First-principles data

Compound & Symmetry & Theory & Result \\
\hline
K4Sc3UTe8 & R-3m & r²SCAN+rVV10 & mean K Bader volume 22.2 Å³; mean Sc Bader volume 12.3 Å³; mean U Bader volume 23.6 Å³; mean Te Bader volume 47.9 Å³ \\
BaAu9Zn3 & C2/m & r²SCAN & mean Ba Bader volume 22.7 Å³; mean Au Bader volume 20.5 Å³; mean Zn Bader volume 11.9 Å³ \\
monoclinic Rh$_6$Pt & C2/m & r²SCAN & mean Rh Bader volume 13.6 Å³; mean Pt Bader volume 15.7 Å³ \\
LiVSi$_2$O$_6$ pyroxene & - & r²SCAN+U & mean Li Bader volume 3.4 Å³; mean V Bader volume 7.9 Å³; mean Si Bader volume 2.7 Å³; mean O Bader volume 14.5 Å³ \\
tetragonal ScFe$_2$Ga$_2$C & P4/mmm & r²SCAN & mean Sc Bader volume 11.7 Å³; mean Fe Bader volume 11.2 Å³; mean Ga Bader volume 17.3 Å³; mean C Bader volume 11.2 Å³ \\
Ca2Pd4AgGa3 & P-4m2 & r²SCAN & mean Ca Bader volume 13.9 Å³; mean Pd Bader volume 22.6 Å³; mean Ag Bader volume 19.9 Å³; mean Ga Bader volume 17.1 Å³ \\
tetragonal ZrTi$_2$Au & P4$_2$/mmc & r²SCAN & mean Zr Bader volume 16.5 Å³; mean Ti Bader volume 13.7 Å³; mean Au Bader volume 28.6 Å³ \\
monoclinic UTeO$_6$ & P2$_1$/c & r²SCAN & mean U Bader volume 14.3 Å³; mean Te Bader volume 8.4 Å³; mean O Bader volume 15.5 Å³ \\
monoclinic Hf$_2$ZrNiPd$_3$As$_4$ & Pm & r²SCAN & mean Hf Bader volume 13.7 Å³; mean Zr Bader volume 13.9 Å³; mean Ni Bader volume 13.5 Å³; mean Pd Bader volume 17.8 Å³; mean As Bader volume 20.9 Å³ \\
SnB4O7 & Pmn21 & r²SCAN & mean Sn Bader volume 18.1 Å³; mean B Bader volume 1.2 Å³; mean O Bader volume 11.4 Å³ \\
YbIrGe & Pnma & r²SCAN & mean Yb Bader volume 14.8 Å³; mean Ir Bader volume 23.5 Å³; mean Ge Bader volume 16.7 Å³ \\
tetragonal RaCuFeCmO$_5$ & P4mm & r²SCAN+U & mean Ra Bader volume 24.7 Å³; mean Cu Bader volume 10.3 Å³; mean Fe Bader volume 8.7 Å³; average QTAIM atomic volume of Cm 16.1 Å³; mean O Bader volume 12.6 Å³ \\
monoclinic CuScSnTe$_3$ & C2/m & r²SCAN+rVV10 & mean Cu Bader volume 16.8 Å³; mean Sc Bader volume 11.9 Å³; mean Sn Bader volume 24.4 Å³; mean Te Bader volume 36.2 Å³ \\
Zr2Pd2In & P42/mnm & r²SCAN & mean Zr Bader volume 14.6 Å³; mean Pd Bader volume 21.9 Å³; mean In Bader volume 23.3 Å³ \\
tetragonal MgZnGeO$_4$ & P4$_1$22 & r²SCAN & mean Mg Bader volume 4.4 Å³; mean Zn Bader volume 8.3 Å³; mean Ge Bader volume 7.8 Å³; mean O Bader volume 12.7 Å³ \\
Pb2AlSnS5 & Cmc21 & r²SCAN & mean Pb Bader volume 24.2 Å³; mean Al Bader volume 5.2 Å³; mean Sn Bader volume 17.9 Å³; mean S Bader volume 28.3 Å³ \\
orthorhombic Ag$_2$AsSe$_2$S & Cmc2$_1$ & r²SCAN+rVV10 & mean Ag Bader volume 22.3 Å³; mean As Bader volume 19.4 Å³; mean Se Bader volume 28.4 Å³; mean S Bader volume 25.1 Å³ \\
monoclinic NbV$_4$N$_2$ & C2/m & r²SCAN & mean Nb Bader volume 18.1 Å³; mean V Bader volume 10.9 Å³; mean N Bader volume 9.5 Å³ \\
Li2MgPdF6 & P1 & r²SCAN & mean Li Bader volume 3.1 Å³; mean Mg Bader volume 4.5 Å³; mean Pd Bader volume 16.5 Å³; mean F Bader volume 14.3 Å³ \\
tetragonal LaMgPt$_2$Ga & I$\bar{4}$m2 & r²SCAN & mean La Bader volume 21.4 Å³; mean Mg Bader volume 5.8 Å³; mean Pt Bader volume 28.6 Å³; mean Ga Bader volume 17.1 Å³ \\
orthorhombic LaAgAl$_3$ & Cmcm & r²SCAN & mean La Bader volume 23.6 Å³; mean Ag Bader volume 29.2 Å³; mean Al Bader volume 17.5 Å³ \\
orthorhombic Rh$_2$PtSb & Immm & r²SCAN & mean Rh Bader volume 14.9 Å³; mean Pt Bader volume 17.1 Å³; mean Sb Bader volume 15.6 Å³ \\
tetragonal ZrZnGe & P4/nmm & r²SCAN & mean Zr Bader volume 15.8 Å³; mean Zn Bader volume 14.2 Å³; mean Ge Bader volume 21.6 Å³ \\
tetragonal Rb$_{10}$Au$_4$O$_3$ & I4/mmm & r²SCAN & mean Rb Bader volume 29.9 Å³; mean Au Bader volume 55.2 Å³; mean O Bader volume 20.8 Å³ \\
tetragonal CaAg$_3$Au & I4mm & r²SCAN & mean Ca Bader volume 14.6 Å³; mean Ag Bader volume 21.8 Å³; mean Au Bader volume 27.3 Å³ \\
cubic HfIrPdGa & F$\bar{4}$3m & r²SCAN & mean Hf Bader volume 12.1 Å³; mean Ir Bader volume 21.7 Å³; mean Pd Bader volume 17.2 Å³; mean Ga Bader volume 12.8 Å³ \\
monoclinic CsLiZn$_2$H$_6$ & C2/c & r²SCAN & mean Cs Bader volume 41.4 Å³; mean Li Bader volume 3.7 Å³; mean Zn Bader volume 18.5 Å³; mean H Bader volume 13.0 Å³ \\
AlVO4 & Cmcm & r²SCAN & mean Al Bader volume 3.3 Å³; mean V Bader volume 7.4 Å³; mean O Bader volume 13.5 Å³ \\
monoclinic Sr$_7$O(BO$_3$)$_4$ & C2/c & r²SCAN & mean Sr Bader volume 16.4 Å³; mean B Bader volume 1.6 Å³; mean O Bader volume 16.0 Å³ \\
orthorhombic CoPdPt & Cmcm & r²SCAN & mean Co Bader volume 9.8 Å³; mean Pd Bader volume 14.8 Å³; mean Pt Bader volume 17.1 Å³ \\
orthorhombic ScZrIr$_2$Ga$_4$ & Amm2 & r²SCAN & mean Sc Bader volume 11.1 Å³; mean Zr Bader volume 14.4 Å³; mean Ir Bader volume 23.4 Å³; mean Ga Bader volume 15.2 Å³ \\
monoclinic Rb$_6$AuI$_3$Br$_2$ & C2/m & r²SCAN+rVV10 & mean Rb Bader volume 30.2 Å³; mean Au Bader volume 54.1 Å³; mean I Bader volume 62.8 Å³; mean Br Bader volume 50.1 Å³ \\